1. the reaction HfH(NH2)F* → HfHF* + NH2* on Hf/N-terminated HfN(100): rev-vdW-DF2 dTS(Hf-N), breaking bond 3.17 angstrom, magnitude of the imaginary frequency at the transition state in the rigid-slab approximation 189 cm⁻¹, net QTAIM charge on the adsorbate in the transition state -0.88 e, ΔE_ZPE‡ for the forward reaction -0.02 eV
2. dimerized Si(100)-(2×1) with one terminal Si-H bond per dimer atom, etch step (*Si)2(*SiH)Si• + CH3F(g) → (*Si)2(*SiH)SiF + CH3(g) (the dangling bond taking F from CH3F), computational cell spanning 1.18 nm² in the surface plane: r2SCAN+rVV10 Δμz per cell (TS − initial surface, z pointing out of the surface) 0.30 e Å, Hirshfeld charge on the reacting Si atom at the transition state 0.08 e, Hirshfeld charge on the reacting C atom at the transition state 0.00 e, Hirshfeld charge on the reacting F atom at the transition state -0.10 e, Δμ per cell along the outward normal (final minus initial surface, any gaseous product removed) -0.12 e Å
3. the reaction SiH3CH3* → SiH2CH3* + H* on Si-terminated tetragonal WSi2(112) precovered with 6.4 Br per nm², 1.24 nm² cell: rev-vdW-DF2 (remark: this method missed its lab check on clean surfaces' barriers; the layer has a lower arrangement that the search missed; the surface itself rearranges; it binds differently on the clean surface) transition-state energy relative to that on the clean surface, both referenced to the gas phase 0.52 eV
4. gas-phase dissociative ionization e⁻ + BH(NMe2)2 → BH(NMe2) + NMe2⁺ (rearranged) + 2 e⁻: CCSD(T)//ωB97X-D3(BJ) (remark: not checked against measurements) thermodynamic energy threshold E_thr at 0 K 10.55 eV
5. gas-phase oxidative addition Mo(EtCp)2 + CH3CH2I → Mo(C2H5)(EtCp)2I: ωB97X-D3(BJ) activation entropy ΔS‡ at 298 K and 1 bar for the singlet pathway from isolated reactants -214.4 J/(mol K), ΔZPE‡ (singlet, relative to separated reactants) 3.0 kJ mol⁻¹
6. S in place of one Si atom 0.7 Å below the Si/Ti-terminated TiSi(210) surface, axes b < c < a: rev-vdW-DF2 (remark: this method missed its lab check on pure metals) E_sub (S from H2S(g) − H2(g), Si to Si(s)) -0.70 eV, ΔE_seg (this site minus the equivalent site at 5.0 Å depth) -0.67 eV
7. clean Ge(001)-(2×1) surface, reaction H2S(g) → SH* + H* (dissociative adsorption) at the two atoms of one dimer (bare Ge and bare Ge), cell cross-section 2.56 nm² parallel to the surface: RPBE//r2SCAN+rVV10 (remark: not checked against measurements) E_ads before reaction (negative = bound) -0.26 eV, reaction energy with the separated reactants as the zero of energy, to the product -1.02 eV
8. α-quartz SiO2(10-10) with 7.6 vicinal silanols per nm², after adsorbing 1.5 HF per nm², reaction HF(g) → HF(surface, split or whole), 1.31 nm² cell: (RPA+rSE)@PBEsol//r2SCAN+rVV10 (remark: not checked against measurements) cumulative average reaction energy up to this coverage, starting from zero -0.82 eV